Computed values

With r²SCAN, we obtain for a free-standing 4.12 nm thick (001) film of NbAs [I41md] (28 atomic layers, unlike faces with the top one Nb-terminated) (remark: this method missed its lab check on elements' work functions; magnetic here, unlike the bulk, perhaps spuriously) an electron work function W, mean of the top and bottom sides of 4.42 eV.

Calculations on a freestanding 1.09-nm-diameter nanowire oriented along the [110] direction of Ru2Al3 [I4/mmm] (30 atoms/cell, cell formula Al18Ru12) with r²SCAN (remark: this method missed its lab check on elements' work functions; magnetic here, unlike the bulk, perhaps spuriously) yield a workfunction ϕ of 4.13 eV.

Calculations on a free-standing (0001) nanofilm (thickness 2.94 nm) of Ta2N [P-3m1] (18 atomic planes, both surfaces ending in Ta 1.26 Å above the adjacent N plane as cut) with PBEsol on rescaled r²SCAN geometries (remark: this method missed its lab check on elements' work functions) yield a workfunction ϕ of 4.99 eV.

Calculations on a free-standing (112) nanofilm (thickness 0.61 nm) of Pt2Si [I4/mmm] (number of atomic layers N = 3) with PBEsol on rescaled r²SCAN geometries (remark: this method missed its lab check on elements' work functions) yield a workfunction ϕ of 5.18 eV.

With RPBE//r²SCAN+rVV10, we obtain for initially bare Mo(211), after adsorbing 6.2 S per nm² (0.97 nm² cell) (remark: r2SCAN+rVV10 missed its lab check on level shifts; r2SCAN+rVV10's magnetism here may be an artefact) a vacuum level relative to the Fermi level of 4.52 eV and a work function change relative to the unmodified surface of 0.59 eV.

Calculations on an adlayer of Cp on Mo/Si-terminated tetragonal MoSi2(110) (1.61 nm² cell) with rev-vdW-DF2 yield an electron work function at a surface coverage of 4.3 nm⁻² of 4.45 eV and a q_Bader per adsorbate (average, 4.3 nm⁻²) of -0.66 e.

Calculations on a free-standing 0.87 nm thick (0001) film of TaSi2 [P6222] (4 atomic layers) with PBEsol on rescaled r²SCAN geometries (remark: this method missed its lab check on elements' work functions) yield a workfunction ϕ of 4.25 eV.